| compound | symmetry | functional | remark | highest phonon wavenumber at q = 0 (without LO–TO splitting) [cm⁻¹] |
|---|---|---|---|---|
| TiIrZn2 | F-43m | vdW-DF | without LO-TO splitting | 241 |